Calculated properties

the aqueous oxidation of the Ge-Si bond of Ge(OH)F2-SiH3 (a cluster model of SiGe) by H2O2, 3 further explicit waters, etchant at 1 mol/L, multistep oxidation; LC-ωPBE-D3(BJ)/SMD//B3LYP-D4 (remark: this method missed its lab check; no saddle was found, so a constrained structure stands in for it); Gibbs energy of the first transition state relative to the separated reactants (Si-O forms, Ge-Si breaks and H transfer, 25 °C): 38.4 kJ/mol
reaction of HF2⁻ with SiF3-CH2NH2 in water that breaks the Si-C bond (cluster model of an as-made or post-plasma low-k film), 3 extra explicit H2O, [etchant] = 1 M, associative pathway; DLPNO-CCSD(T)/CBS//B3LYP-D4 plus ωB97M-V/SMD solvation (remark: this method missed its lab check; no saddle was found, so a constrained structure stands in for it); free energy of the Si–F bond-forming transition state TS1 relative to the isolated reactants at 25 °C: 13.3 kJ/mol
the aqueous cleavage of the Ge-Si bond of Ge(SiH3)2(OH)-SiH3 (a cluster model of SiGe) by HF2⁻ with NH4⁺, 3 further explicit waters, etchant at 1 mol/L, its parts already together, direct path with no adduct; PBE0-D3(BJ)/SMD//B3LYP-D4 (remark: this method missed its lab check; no saddle was found, so a constrained structure stands in for it; in ωB97M-V/SMD it lies below a neighboring minimum, so is no barrier from that side); Gibbs energy at 25 °C of transition state 1 (Ge–F formation with Ge–Si scission) with respect to the infinitely separated reactants: 154.2 kJ/mol
Si–Ge bond cleavage in SiF3-Ge(GeH3)3 (a cluster model of SiGe) by HF2⁻ in aqueous solution, 3 extra explicit H2O, [etchant] = 1 M, associative pathway; LC-ωPBE-D3(BJ)/SMD//B3LYP-D4 (remark: this method missed its lab check; no saddle was found, so a constrained structure stands in for it); free energy of the Si–F bond-forming transition state TS1 relative to the isolated reactants at 25 °C: 34.2 kJ/mol
the aqueous cleavage of the Si-Si bond of SiF3-Si(SiH3)2GeH3 (a cluster model of SiGe) by OH⁻, 3 further explicit waters, etchant at 1 mol/L, associative path; ωB97M-V/C-PCM//B3LYP-D4 (remark: this method missed its lab check; no saddle was found, so a constrained structure stands in for it); first transition-state free energy with respect to infinitely separated reactants (silicon–oxygen bond formation and hydrogen transfer, 25 °C): 46.2 kJ/mol
oxidation of the Ge–Ge bond in the Ge model cluster Ge(OH)2F-GeH3 by aqueous H2O2, 1 M etchant, +3 explicit H2O, multi-step oxidation; PBE0-D3(BJ)/SMD//B3LYP-D4 (remark: this method missed its lab check; in ωB97M-V/SMD it lies below a neighboring minimum, so is no barrier from that side); first transition-state free energy with respect to infinitely separated reactants (germanium–oxygen bond formation and hydrogen transfer, 25 °C): 44.9 kJ/mol
Si–Si bond oxidation by H2O2 in the presence of HCl in water (SiH(SiH3)F-SiH3 cluster model of Si), 3 additional explicit water molecules, 1 M preassociated etchant, stepwise oxidation; PBE0-D3(BJ)/SMD//B3LYP-D4 (remark: this method missed its lab check; in ωB97M-V/SMD it lies below a neighboring minimum, so is no barrier from that side); first transition-state free energy with respect to infinitely separated reactants (silicon–oxygen bond formation and hydrogen transfer, 25 °C): 57.5 kJ/mol
Ti–N bond cleavage in Ti(OH)3-NH2 (a cluster model of an oxidized titanium nitride surface) by HCl in aqueous solution, extra explicit H2O: 3, etchant: 1 mol/L, preassociated, pathway: metal binds incoming ligand first; LC-ωPBE-D3(BJ)/SMD//B3LYP-D4 (remark: this method missed its lab check; includes the metal's uptake of water; the metal may hold too few waters); free energy of the Ti–Cl bond-forming transition state TS1 relative to the isolated reactants at 25 °C: -26.1 kJ/mol; G(intermediate) − G(separated reactants) at 25 °C (bond intact, new non-aqua ligand on the metal): -44.3 kJ/mol; relative free energy of TS2 at 25 °C (Ti-N cleavage, separated reactants taken as zero): -6.0 kJ/mol
reaction of the F⁻ anion with Si(GeH3)(SiH3)(OH)–GeH3 (model compound for SiGe) that cleaves the Si–Ge linkage in water, 3 extra explicit H2O, [etchant] = 1 M, associative pathway; PBE0-D3(BJ)/SMD//B3LYP-D4 (remark: this method missed its lab check; the vibrations don't confirm a saddle); free energy of the Si–F bond-forming transition state TS1 relative to the isolated reactants at 25 °C: 45.3 kJ/mol
aqueous cleavage of the Si-O bond of Si-OH at a bridgehead of the cage Si(OSiH2O)3SiH (a cluster model of SiO2) by acid hydrolysis with H3O⁺, 3 extra explicit H2O, [etchant] = 1 M, associative pathway; ωB97M-V/SMD//B3LYP-D4 (remark: this method missed its lab check; in ωB97M-V/SMD it lies below a neighboring minimum, so is no barrier from that side; probably too high, as the hydronium must stay beside the bond); first transition-state free energy with respect to infinitely separated reactants (silicon–oxygen bond formation and hydrogen transfer, 25 °C): 79.1 kJ/mol; Gibbs free energy ΔG at 25 °C of the second transition state, in which the Si–O bond breaks and H is transferred, referenced to infinitely separated reactants: 81.0 kJ/mol
the aqueous oxidation of the Si-Ge bond of SiH2(OH)-GeH3 (a cluster model of SiGe) by H2SO5, 3 further explicit waters, etchant at 1 mol/L, its parts already together, multistep oxidation; LC-ωPBE-D3(BJ)/SMD//B3LYP-D4 (remark: this method missed its lab check; no saddle was found, so a constrained structure stands in for it); ΔG(separated reactants → TS1) for Si-O formation with 2 H transfers at 25 °C: 57.6 kJ/mol
aqueous HO2⁻ oxidizing the Si-Si bond of the SiGe model cluster SiF3-Si(SiH3)2GeH3, 1 M etchant, +3 explicit H2O, multi-step oxidation; PBE0-D3(BJ)/SMD//B3LYP-D4 (remark: this method missed its lab check; no saddle was found, so a constrained structure stands in for it); free energy of the Si–O bond-forming transition state TS1 relative to the isolated reactants at 25 °C: 30.5 kJ/mol
Si–Ge bond oxidation by aqueous H2O2/HF in the Si(OH)3-GeH3 cluster model of SiGe, 3 additional explicit water molecules, 1 M preassociated etchant, stepwise oxidation; ωB97M-V/SMD//B3LYP-D4 (remark: this method missed its lab check; in ωB97M-V/SMD it lies below a neighboring minimum, so is no barrier from that side); first transition-state free energy with respect to infinitely separated reactants (silicon–oxygen bond formation and hydrogen transfer, 25 °C): 67.7 kJ/mol
the aqueous cleavage of the Si-O bond of Si(OSiH3)(CH3)2-OSiH3 (a cluster model of a low-k organosilicate) by F⁻, 3 further explicit waters, etchant at 1 mol/L, associative path; LC-ωPBE-D3(BJ)/SMD//B3LYP-D4 (remark: this method missed its lab check; no saddle was found, so a constrained structure stands in for it; in ωB97M-V/SMD it lies below a neighboring minimum, so is no barrier from that side); free energy of the Si–F bond-forming transition state TS1 relative to the isolated reactants at 25 °C: 71.5 kJ/mol
oxidative attack of H2O2 on the Ga–As bond of the Ga(OH)2(H2O)–AsH2 cluster model of GaAs in water, 1 extra explicit H2O, 1 M etchant, multistep oxidation; PBE0-D3(BJ)/SMD//B3LYP-D4 (remark: this method missed its lab check; includes the metal's uptake of water; the metal may hold too few waters); Gibbs energy of the first transition state relative to the separated reactants (Ga-O forms and Ga-O breaks, 25 °C): 36.9 kJ/mol; Gibbs free energy of the first intermediate (bond intact, new non-water ligand on the metal) relative to the separated reactants at 25 °C: 18.4 kJ/mol; ΔG(TS2, 3 H transfers) vs. separated reactants at 25 °C: 71.4 kJ/mol; second-intermediate free energy referenced to the free reactants (bond not yet broken, entering group other than water bonded to the metal, 25 °C): 35.0 kJ/mol; TS3 ΔG relative to infinitely separated reactants, As-O bond formation, Ga-As bond cleavage, O-O bond cleavage and H transfer, 25 °C: 97.3 kJ/mol
Ge–H bond scission by NH2O⁻(aq) in the GeH(GeH3)2-H cluster model of germanium, 3 extra explicit H2O, [etchant] = 1 M, associative pathway; PBE0-D3(BJ)/SMD//B3LYP-D4 (remark: this method missed its lab check; no saddle was found, so a constrained structure stands in for it); free energy of the Ge–O bond-forming transition state TS1 relative to the isolated reactants at 25 °C: 68.8 kJ/mol